First-principles data

diamond cubic Si (Fd-3m), Rh on Si's site, charge -1, no free-carrier scattering, 1e20 defects/cm³; r2SCAN + T-matrix and Boltzmann transport (remark: this method missed its lab check on dopants that give free carriers; rough, as its electronic state depends on the k-points; its structure depends on the supercell's size); lattice contribution to thermal conductivity at 300 K including boundary scattering with L$_b$ = 20 nm 11.9 W/m-K; lattice contribution to thermal conductivity at 300 K including boundary scattering with L$_b$ = 100 nm 20.5 W/m-K; lattice contribution to thermal conductivity at 300 K including boundary scattering with L$_b$ = 1000 nm 27.4 W/m-K
ZnInGaO$_4$ (R3m), Ir$_\text{In}$ defect, ordered structure, neutral defects, concentration 1 × 10²⁰ cm⁻³, directionally averaged; PBEsol (partly with r2SCAN force constants) + T-matrix and Boltzmann transport (remark: the same calculation in r2SCAN missed its lab check; the real, disordered material conducts heat much less well); κ$_{lat}$ at 300 K with the defects modeled as pure mass disorder 20.7 W/m-K; phonon thermal conductivity at 300 K with defect-induced force-constant changes but no mass difference 21.5 W/m-K
zinc-blende AlP (F-43m), Cr on Al's site, charge +1, 2 unpaired electrons, no free-carrier scattering, 1e20 defects/cm³; PBEsol (partly with r2SCAN force constants) + T-matrix and Boltzmann transport (remark: the same calculation in r2SCAN missed its lab check on dopants that give free carriers; leaves out scattering by the defect's spin or reorientation); κ$_{lat}$ at 300 K with the defects modeled as pure mass disorder 65.9 W/m-K
zinc-blende BN, Cl$_\text{i}$ defect, charge state +1, free-carrier scattering neglected; r2SCAN + T-matrix and Boltzmann transport (remark: this method missed its lab check on dopants that give free carriers; the defect's scattering is probably a little low; may not be converged in the phonon mesh; rough, as a distortion around the defect is nearly unstable); κ$_{lat}$(300 K) at a defect concentration of 1×10¹⁷ cm⁻³ 808 W/m-K; κ$_{lat}$(300 K) at a defect concentration of 1×10¹⁸ cm⁻³ 770 W/m-K; κ$_L$ at 300 K with 1 × 10¹⁹ defects/cm³ 578 W/m-K; κ$_{ph}$ (T = 300 K, N$_{def}$ = 1 × 10²⁰ cm⁻³) 213 W/m-K; phononic thermal conductivity at 300 K with 1 × 10²¹ defects per cubic centimetre 37.9 W/m-K
alpha-Ga$_2$O$_3$, W$_\text{Ga}$ defect, charge state +3, free-carrier scattering neglected, directionally averaged; HSE06 (partly with r2SCAN force constants) + T-matrix and Boltzmann transport (remark: the same calculation in r2SCAN missed its lab check on dopants that give free carriers; the defect's scattering is probably a little low); κ$_{lat}$(300 K) at a defect concentration of 1×10¹⁷ cm⁻³ 14.7 W/m-K; κ$_{lat}$(300 K) at a defect concentration of 1×10¹⁸ cm⁻³ 14.6 W/m-K; κ$_L$ at 300 K with 1 × 10¹⁹ defects/cm³ 14.1 W/m-K; κ$_{ph}$ (T = 300 K, N$_{def}$ = 1 × 10²⁰ cm⁻³) 11.3 W/m-K; phononic thermal conductivity at 300 K with 1 × 10²¹ defects per cubic centimetre 6.03 W/m-K
2H-AlN, Mo$_\text{Al}$ defect, charge state -1, 4 unpaired electrons, free-carrier scattering neglected, defect concentration 1 × 10²⁰ cm⁻³, directionally averaged; r2SCAN + T-matrix and Boltzmann transport (remark: this method missed its lab check on dopants that give free carriers; leaves out scattering by the defect's spin or reorientation; rough, as an atom is too loosely held to be harmonic); κ$_{lat}$ at 300 K with the defects modeled as pure mass disorder 158 W/m-K
zinc-blende SiC, Pt$_\text{i}$ defect, q = +2, n$_{def}$ = 1 × 10²⁰ cm⁻³, no scattering by free carriers; PBEsol (partly with r2SCAN force constants) + T-matrix and Boltzmann transport (remark: the same calculation in r2SCAN missed its lab check on dopants that give free carriers; the defect's scattering is probably a little low; may not be converged in the phonon mesh; from a small supercell, whose images affect the defect strongly); lattice thermal conductivity at 300 K with defect scattering from force-constant changes only (defect mass neglected) 216 W/m-K
cubic BAs, Mo$_\text{i}$ defect, zero net charge; r2SCAN + T-matrix and Boltzmann transport (remark: this method missed its lab check); κ$_{lat}$(300 K) at a defect concentration of 1×10¹⁷ cm⁻³ 1380 W/m-K; κ$_{lat}$(300 K) at a defect concentration of 1×10¹⁸ cm⁻³ 978 W/m-K; κ$_L$ at 300 K with 1 × 10¹⁹ defects/cm³ 320 W/m-K; κ$_{ph}$ (T = 300 K, N$_{def}$ = 1 × 10²⁰ cm⁻³) 87.0 W/m-K
zinc-blende InP, C$_\text{i}$ defect, charge state +2, free-carrier scattering neglected; PBEsol (partly with r2SCAN force constants) + T-matrix and Boltzmann transport (remark: the same calculation in r2SCAN missed its lab check on dopants that give free carriers; the defect's scattering is probably a little low; from a small supercell, whose images affect the defect strongly); κ$_{lat}$(300 K) at a defect concentration of 1×10¹⁷ cm⁻³ 49.5 W/m-K; κ$_{lat}$(300 K) at a defect concentration of 1×10¹⁸ cm⁻³ 42.6 W/m-K; κ$_L$ at 300 K with 1 × 10¹⁹ defects/cm³ 27.5 W/m-K; κ$_{ph}$ (T = 300 K, N$_{def}$ = 1 × 10²⁰ cm⁻³) 12.3 W/m-K
periclase (MgO), Re$_\text{Mg}$ defect, q = -1, n$_{def}$ = 1 × 10²⁰ cm⁻³, no scattering by free carriers; HSE06 (partly with r2SCAN force constants) + T-matrix and Boltzmann transport (remark: the same calculation in r2SCAN missed its lab check on dopants that give free carriers; the defect's scattering is probably a little low); phonon thermal conductivity at 300 K with defect-induced force-constant changes but no mass difference 40.2 W/m-K
wurtzite GaN (P63mc), Pb on Ga's site, charge -1, no free-carrier scattering, 1e20 defects/cm³, averaged over directions; HSE06 (partly with r2SCAN force constants) + T-matrix and Boltzmann transport (remark: the same calculation in r2SCAN missed its lab check on dopants that give free carriers; the defect's scattering is probably a little low); phonon thermal conductivity at 300 K with defect-induced force-constant changes but no mass difference 106 W/m-K
zinc-blende InAs, Sn$_\text{As}$ defect, q = +1, S = 2/2, without phonon–carrier scattering, n$_{def}$ = 1×10²⁰ cm⁻³; r2SCAN + T-matrix and Boltzmann transport (remark: this method missed its lab check on dopants that give free carriers; the defect's scattering is probably a little low; leaves out scattering by the defect's spin or reorientation; rough, as its electronic state depends on the k-points; the host's gap nearly or wholly closes in this functional; sensitive to a small gap between the defect's levels); lattice contribution to thermal conductivity at 300 K including boundary scattering with L$_b$ = 20 nm 2.41 W/m-K; lattice contribution to thermal conductivity at 300 K including boundary scattering with L$_b$ = 100 nm 4.39 W/m-K; lattice contribution to thermal conductivity at 300 K including boundary scattering with L$_b$ = 1000 nm 7.71 W/m-K